Simulation summary

[r²SCAN+rVV10] trigonal FeGa2S4: shear modulus = 24.3 GPa, Young's modulus = 61.2 GPa, Poisson coefficient = 0.26, theoretical density = 3.85 g/cm3, B = 39.3 GPa, universal anisotropy index (5G_V/G_R + K_V/K_R − 6) = 1.9